HSE12s predicts that trigonal CrMo2N4Ru [P3m1] (ordering with P3m1 symmetry, 9% of pairs unlike) (remark: doubtful: it includes the strain energy of another functional's geometry) has a configurational energy relative to the ordered P-3m1 structure containing 18% unlike pairs of 229.9 meV atom⁻¹.